Computed values

CH₂CN(a) → CHCN(a) + H(a) on the Cu(111) facet | RPBE//rev-vdW-DF2 (remark: not checked against measurements) | reaction energy (each species adsorbed separately) 0.83 eV
reaction Ru(tmm)(CO)3* + O* → Ru(tmm)(CO)2* + CO2* on Ru(0001) precovered with 5.0 O per nm², 1.59 nm² cell, tmm: trimethylenemethane | harmonic transition-state theory on optB88-vdW//rev-vdW-DF2 (remark: the same calculation in rev-vdW-DF2 missed its lab check on clean surfaces' barriers; may be too fast, as any rise to the separated fragments isn't counted) | log10 of the forward rate constant in s⁻¹ (200 °C, per site at unit coverages) -1.5 | log10 of the forward rate constant in s⁻¹ (300 °C, per site at unit coverages) 1.0 | log10 of the forward rate constant in s⁻¹ (400 °C, per site at unit coverages) 2.7
amorphous InGaZnO₄ generated with a cooling rate of 270 K/ps, O atom (bonded to 3 Ga; 1.82 Å from the defect) at interstitial H (charge -1; as a hydroxyl; nearest metals Ga at 2.2 Å, Ga at 2.3 Å, Ga at 2.6 Å, Zn at 2.7 Å and Ga at 2.8 Å) | LAK on r²SCAN geometries (remark: such values missed their lab check; a learned potential made the glass; metals trap two of the electrons, and in HSE06 such forms are almost never as stable as charge +1; includes a lasting rearrangement of the glass) | quadrupole coupling C_Q of ¹⁷O 4.06 MHz
gas-phase dissociation Zr(OEt)4⁺ → Zr(OEt)3 + OEt⁺ (rearranged) | ωB97M-V//ωB97X-D3(BJ) (remark: not checked against measurements) | dissociation energy at 0 K 2.35 eV
gaseous SiF2(NHtBu), name: (tert-butylamido)difluorosilicon | binary-encounter-Bethe (BEB) theory on Hartree-Fock orbitals with an ωB97M-V threshold (remark: not checked against measurements) | electron-impact ionization rate coefficient (Maxwellian electrons, kT = 2 eV) 2.9e-16 m³/s | electron-impact ionization rate coefficient (Maxwellian electrons, kT = 3 eV) 2.3e-15 m³/s | electron-impact ionization rate coefficient (Maxwellian electrons, kT = 5 eV) 1.6e-14 m³/s | electron-impact ionization rate coefficient (Maxwellian electrons, kT = 10 eV) 9.3e-14 m³/s
CO at the H-terminated 4H-SiC(0001) surface, one H atom per topmost Si, coverage 1.02 per nm², intact | rev-vdW-DF2//r²SCAN+rVV10 (remark: not checked against measurements) | adsorption energy (negative if bound) -0.08 eV
the aqueous cleavage of the Si-O bond of SiF3-OB(OH)2 (a cluster model of borosilicate glass) by acid hydrolysis with H3O⁺, 3 further explicit waters, etchant at 1 mol/L, an alternative to the lowest path found, associative path | r²SCAN-D4/SMD//B3LYP-D4 (remark: this method missed its lab check; rough, as a constrained structure stands in for a saddle; probably too high, as the hydronium must stay beside the bond) | Gibbs energy barrier at 25 °C (largest rise from the reactants or any minimum reached first) 70.4 kJ/mol
an O vacancy near the interface of Al2O3 on 4H-SiC(0001), 5.4 Å into the amorphous Al2O3 from interface 1, the Si face, (0001), of 4H-SiC against Al2O3, at a site bonded to 3 Al, Fermi level at the VBM of 4H-SiC, against O2 molecules | HSE06 (remark: one site in one model; not checked against measurements) | formation energy (charge +1) 6.82 eV | formation energy (charge 0) 6.69 eV